DFT results

r²SCAN predicts that Mn on B's site in BN [F-43m] has a unpaired electrons (charge +2) of 2, a unpaired electrons (charge -1) of 5, a local moment on the Mn atom (charge +2, in its PAW sphere) of 1.97 μB and a local moment on the Mn atom (charge -1, in its PAW sphere) of 4.00 μB. r²SCAN gives Cr substituting for In in InAlP₂ [P4̄m2] a unpaired electrons (charge +1) of 2, a unpaired electrons (charge 0) of 3, a unpaired electrons (charge -1) of 4, a unpaired electrons (charge -2) of 5, a local moment on the Cr atom (charge +1, in its PAW sphere) of 2.34 μB and a local moment on the Cr atom (charge 0, in its PAW sphere) of 2.84 μB.